When LiTmSiO4 (No. 62) is calculated with DFT (r2SCAN), the shear modulus is 55.5 GPa, the Young's modulus is 140 GPa, the Poisson ratio is 0.26, the density is 5.48 g/cm³, the hydrostatic bulk modulus is 97.3 GPa and the universal anisotropy index is 0.12.
We ran DFT (r2SCAN) on MnPtSi (No. 62) and found that its site moments (Mn) is 3.68 μB and its site moments (Si) is -0.12 μB.
We ran DFT (r2SCAN) on SrLaMg2Co (No. 123) and found that its formation energy is 0.00 eV/atom.
When C4H4Li2O6 (No. 20) is calculated with r2SCAN+rVV10, the electron density of states mass is 5.5 m_e, the effective density of conduction states at 300 K is 3.2e+20 per cm³, the distance to the next conduction band is 0.19 eV, the hole mass is 13 m_e, the hole density of states mass is 15 m_e and the effective density of valence states at 300 K is 1.4e+21 per cm³.